Ta9As2Te16 (P1, No. 1), middle pair; PET-OMat-S (machine-learned potential) (remark: doubtful: it includes the strain energy of another functional's geometry); energy of the pair relative to the two isolated defects -0.063 eV
D019 WIr3 (P63/mmc, No. 194), Fe substitutional on Ir (FeIr), 1 in 18; LDA; near-Fermi-level density of states (DOS, window half-width ≈ 0.4 eV) 0.586 states/eV per atom; total magnetization of the cell 0.000 Bohr magnetons; largest local magnetic moment (spin contribution) 0.000 Bohr magnetons
Ni5AuInCo (Immm, No. 71); r2SCAN; atomic volume 13 A^3/atom
Co2N (P-31m), (11-20) surface, 6.9 Å film; PBEsol (remark: doubtful); electron work function 4.4 eV
Ti2RuSi2 (P4/mbm); PBEsol; bulk modulus 186 GPa
Ga2Se5 (C2/m); LDA; electron effective mass m* 0.17 mₑ
Sc2Pt9Ni (P4/mmm, No. 123); PBEsol; unit-cell parameter a 3.908 Å; lattice parameter c 11.76 Å
half-Heusler TiRhSb (F-43m, No. 216); PBEsol; atomic volume 19 A^3/atom
BaMgAg (I4/mmm), neutral Ag vacancy, 30-atom cell, from the pure elements; SevenNet-l3i5 (machine-learned potential); formation energy 0.7 eV
La6As2P3Se (P-1), neutral As-on-P antisite (site 2 of 2), 36-atom cell, from the pure elements; HSE06 (remark: doubtful: it includes the strain energy of another functional's geometry); formation energy 0.0 eV
rock-salt MgSe (Fm-3m), P substituting for Mg, 1 in 16; r2SCAN; unit-cell parameter a 5.488 Å; mean distance between the dopant and its 6 nearest neighbours 2.774 Å; relative change in volume per atom 1.360 %
Y8CoAg2 (C2/m, No. 12); LDA; theoretical bandgap 0.0 eV
Ru2SiGe (P21, No. 4); HSE06; atomic volume 13 A^3/atom
antimony(III) telluride, Pb substitutional on Sb (PbSb) in a sheet, 12.5% Pb; LDA (remark: doubtful); electron work function 5.2 eV
SnSiS3 (R3c, No. 161); rev-vdW-DF2; atomic volume 26 A^3/atom
In4GeS3 (I4/mmm); r2SCAN (remark: doubtful); near-Fermi-level density of states (DOS, window half-width ≈ 0.4 eV) 0.242 states/eV per atom
Nb6MnRh (Pm-3, No. 200); OFR2; near-Fermi-level density of states (DOS, window half-width ≈ 0.4 eV) 0.913 states/eV per atom
In2Ga6Se7S (P3m1), Cl substituting for Se (site 3 of 7), 1 in 21; HSE06+D3(BJ); theoretical maximum gap around the Fermi energy 1.269 eV; theoretical highest occupied to lowest unoccupied eigenvalue gap 0.000 eV; largest local magnetic moment (spin contribution) 0.072 Bohr magnetons
PtBi2Se(11-20) surface (R-3m, No. 166), 4.0 Å film; r²SCAN+SOC (remark: doubtful: it includes the strain energy of another functional's geometry); surface energy γ 0.3 J/m²
Cs2PtF4Cl2 (I4/mmm); HSE06; atomic volume 24 A^3/atom
Rb2Mg2BiAs (Imma, No. 74); PET-OMat-S (machine-learned potential); atomic volume 34 A^3/atom
Mo6PtAl (P-4m2); vdW-DF-C09; near-Fermi-level density of states (DOS, window half-width ≈ 0.4 eV) 0.765 states/eV per atom
YAlCO (P63mc, No. 186), Si substitutional on C (SiC), 1 in 8; PBEsol; substitution energy 1.4 eV
Sr2Pt4AlGe3 (P-4m2), Si substituting for Ge (4-fold site), 1 in 12; PET-OMAD-S (machine-learned potential); substitution energy -0.3 eV
Ca2Pt3CuAl4 (P-4m2, No. 115), neutral missing Al atom (VAl) (site 1 of 3), 30-atom cell, from the pure elements; r²SCAN+SOC (remark: doubtful: it includes the strain energy of another functional's geometry); formation energy 2.4 eV
CaZn3Ta4N4O8 (P-42m); mBJ (remark: doubtful); electron effective mass m* 0.45 mₑ
GaAlSb2 (Pca21); MVS; harmonic average of the effective mass of holes over crystal directions 0.156 mₑ
RhPt3(11-20) surface (R-3m, No. 166), 4.1 Å film; vdW-DF-cx; theoretical bandgap 0.0 eV
SrPdTe(110) surface (I41md, No. 109), 4.7 Å film; r2SCAN; ionization potential 3.9 eV
ZrSnTe10 (Amm2, No. 38); r²SCAN+rVV10; mean interatomic distance between tin and its 8 nearest neighbouring atoms 3.172 Å
SrRh2Al2(100) surface (P4/nmm, No. 129), 6.5 Å film; r2SCAN; electron work function 3.7 eV
AuBi (P63/mmc, No. 194); HSE06; near-Fermi-level density of states (DOS, window half-width ≈ 0.2 eV) 0.335 states/eV per atom; Fermi velocity averaged over the Fermi surface 10.98 10⁵ m/s